Calculated properties

Formula, Space group, Case, Functional, net spin magnetization integrated over the cell [Bohr magnetons], Largest atomic spin magnetic moment [Bohr magnetons]
GaAl3O6, R3, "neutral Al vacancy (site 3 of 3), 40-atom cell", r²SCAN, 3, 0.521